With HSE12, we obtain for PdAuIn2 in P-3m1 (-1.5% biaxial strain in the (0001) plane) a DOS within ~0.2 eV of EF of 0.383 states/eV per atom, an average Fermi velocity of 9.995 10⁵ m/s, an elastic strain energy of 3.695 meV per atom and a ⟨σ∥⟩ (tension positive) of -1.282 GPa.

With r2SCAN, we obtain for ordered In0.25Ga0.75P in P-43m (in the InGa3As4 lattice) an average distance from each atom to its closest neighbor of 2.488 Å and an avg. NN distance at the P site (4 neighbors) of 2.504 Å.

With r2SCAN, we obtain for zinc silicon nitride in P3m1 (pressurized to 3 GPa) a lattice parameter a of 3.028 Å, a unit cell dimension c of 5.197 Å, a calculated density of 4.889 g/cm³, an average distance from each atom to its closest neighbor of 1.770 Å, a min. Zn–1NN distance of 1.935 Å and a maximum distance from Zn to its first-shell neighbors of 2.079 Å.

Calculations on MgSnBr6 in R-3 (+3% biaxial strain in (0001), no Poisson relaxation) with HISS+SOC yield a calculated band-gap energy of 2.7 eV.

With HSE06, we obtain for ordered Mg0.75Zn0.25S0.25Te0.75 in Pmm2 (remark: doubtful: it includes the strain energy of another functional's geometry) a mixing enthalpy with respect to Pmm2 Mg4STe3 and Pmm2 Zn4STe3 of -14.42 meV per atom.

Calculations on TaZr3Ti2N6 in P-3m1 with PBEsol yield a DOS within ~0.4 eV of EF of 0.380 states/eV per atom, a G_Hill of 167.9 GPa, a Young's modulus (Voigt–Reuss–Hill average) of 421.6 GPa, an elastic stiffness c11 of 492.6 GPa, an elastic stiffness c12 of 152.4 GPa and an elastic stiffness c13 of 207.8 GPa.

Calculations on ordered GaAs0.8Sb0.2 in R3m with LDA yield a calculated band-gap energy of 0.0 eV.

Calculations on P3O4Br in P4/mmm with HSE06 (remark: doubtful) yield a hole conductivity effective mass (directional harmonic mean) of 0.677 m₀.

With GFN1-xTB (tight binding), we obtain for Cu2HgCl2Br2 in C2 a lowest optical-branch frequency at the BZ center (negative for an imaginary mode) of 47.22 cm-1.

Calculations on Cd2PbSSeTe in I4mm with PBEsol yield a DOS within ~0.2 eV of EF of 0.266 states/eV per atom, a G_Hill of 24.09 GPa, a Young's modulus (Voigt–Reuss–Hill average) of 63.72 GPa, an elastic stiffness c11 of 89.58 GPa, an elastic stiffness c12 of 52.62 GPa and an elastic stiffness c13 of 37.99 GPa.

Calculations on Sr3CaSb4N4 in Cm with r2SCAN yield a ΔEf of -0.6 eV per atom.

With r2SCAN, we obtain for CaCu2P2 in P-3m1 a calculated density of 4.405 g/cm³, an average distance from each atom to its closest neighbor of 2.433 Å, a lattice parameter a of 3.848 Å, a unit cell dimension c of 6.736 Å and an avg. NN distance at the Ca site (6 neighbors) of 2.905 Å.

With r2SCAN+SOC, we obtain for Ta5Au in Cmmm a DOS within ~0.2 eV of EF of 0.839 states/eV per atom.

Calculations on ordered Ga0.5Al0.25In0.25As0.75Sb0.25 in Cm (+2% biaxial strain in (100), no Poisson relaxation) with PET-OMat-S (machine-learned potential) yield a lowest optical-branch frequency at the BZ center (negative for an imaginary mode) of 64.39 cm-1.

Calculations on Zr4CP3 in Pm-3m with PBEsol yield a DOS within ~0.4 eV of EF of 0.392 states/eV per atom, a G_Hill of 101.7 GPa, a Young's modulus (Voigt–Reuss–Hill average) of 252.1 GPa, an ω_max(Γ) of the simulation cell of 394.8 cm-1, a Poisson's ratio (Voigt–Reuss–Hill average) of 0.240 and a vL (polycrystal) of 7.138 km s⁻¹.

With MACE-MPA-0 (machine-learned potential), we obtain for TiAgAl in P6_3/mmc a lowest optical-branch frequency at the BZ center (negative for an imaginary mode) of 71.92 cm-1.